Computed values

Task: estimate the MS0 result for Au₃In₂Sb₂ [P1̄].
Answer: N(E) within ~0.4 eV of E_F 0.364 states/eV per atom